Computed values

Compound	Symmetry	System	Functional	Remark	Result
gas-phase dissociation NHtBu → (CH3)2CNH + CH3	-	parent molecule: tert-butylaminyl radical	PBE0-D3(BJ)//ωB97X-D3(BJ)	not checked against measurements	BDE at 0 K 0.67 eV
amorphous In₂O₃ (a-In₂O₃)	-	O atom (bonded to 3 In at 2.10 to 2.13 Å), melt-quench model no. 2, without defects	LAK on r2SCAN geometries	such values missed their lab check; a learned potential made the glass	nuclear quadrupole coupling constant C_Q of ¹⁷O 4.89 MHz
silicon (100) surface, 2×1 dimer reconstruction, with one hydrogen atom on each dimer atom	-	reaction RuO4 → RuO3* + O* (with further changes of bonds, opening one of the surface's Si-Si bonds, with one of its O inserted into a bond of the surface), surface cell area 1.18 nm², p = 10 Pa	transition-state theory on r2SCAN+rVV10	this method missed its lab check on sticking probabilities; a higher saddle may lie on the way; a lower, reacted state exists; a spin crossing wasn't calculated; a structure isn't fully relaxed; an electron probably moves on adsorption; an unconfirmed saddle; other bonds change too; the path was followed in a higher electronic state; with estimated vibrations	log10 of the net rate per site in s⁻¹ at 150 °C, ignoring competing reactions 4.3; log10 of the net rate per site in s⁻¹ at 250 °C, ignoring competing reactions 4.3; log10 of the net rate per site in s⁻¹ at 350 °C, ignoring competing reactions 4.2; log10 of the net rate per site in s⁻¹ at 450 °C, ignoring competing reactions 4.2
(100) ScF₃ at the fivefold site	-	reaction Sc* + 3 F* + 3 SiBr4(g) → Sc vacancy + ScBr3(g) + 3 SiFBr3(g) at a top Sc atom (originally bonded to 5 F), 1.62 nm² surface cell	RPBE//r2SCAN+rVV10	r2SCAN+rVV10 missed its lab check on which materials etch; the vacancy's form may be peculiar to r2SCAN+rVV10	overall reaction energy per removed atom 3.71 eV
anatase (titanium(IV) oxide)	-	iron replacing titanium, charge +2, spin 2, about Cs symmetry, nucleus: O with 1 Fe at 1.86 Å and 2 Ti at 1.99 to 2.01 Å, 1.86 Å from the atom with the most spin	DD-PBE0 on HSE06 geometries	a lower, rearranged state exists	isotropic hyperfine parameter a for ¹⁷O -2.60 MHz; anisotropic part b of the ¹⁷O hyperfine interaction (A∥ = a_iso + 2b) -4.92 MHz; ¹⁷O quadrupole coupling constant -4.20 MHz; N↑ − N↓ in the atom's Voronoi cell 0.060 electrons
yttrium rhenium boride (YReB₄)	Pbam, orthorhombic	r2SCAN cell and atomic positions, with b > a > c	HSE06 + Boltzmann transport with a constant relaxation time	the same calculation in r2SCAN missed its lab check on Hall coefficients for a constant mean free path; the mean Hall coefficient's sign depends on the scattering that is assumed	ordinary Hall coefficient R0 at 295 K in a weak field parallel to a (negative for electron-like carriers) -1.77 ×10⁻¹⁰ m³/C; ordinary RH at 295 K (H ∥ b, low-field limit, negative if electron-like) 4.82 ×10⁻¹⁰ m³/C; 295 K low-field ordinary Hall coefficient (B along c, electrons negative, holes positive) -2.12 ×10⁻¹⁰ m³/C; ordinary Hall effect (OHE) coefficient averaged over orientations at 295 K (weak field, negative for electrons) 0.309 ×10⁻¹⁰ m³/C
Pca2₁ Hf₀.₅Zr₀.₅O₂ with 3.12% Mg on cation sites, compensated by vacancies on 1.56% of O sites	-	Zr₁₆Hf₁₅MgO₆₃ SQS (one configuration), (001) film, in-plane strain +1% biaxial, single domain, long axis labelled 1, polarization axis labelled 3 with its sense taken from the fluorite parent	r2SCAN+rVV10	not checked against measurements	stiffness tensor element c44 84 GPa; stiffness tensor element c55 77 GPa; stiffness tensor element c66 112 GPa
lone rhodium adatom at an A step on Rh(111) whose edge has germanium in every second site	-	-	PBEsol	the same calculation in r2SCAN+rVV10 missed its lab check on metal adatoms; the added element's arrangement is assumed; one such structure, met by chance	free-atom-referenced adsorption energy once the atom has entered or restructured the surface -6.802 eV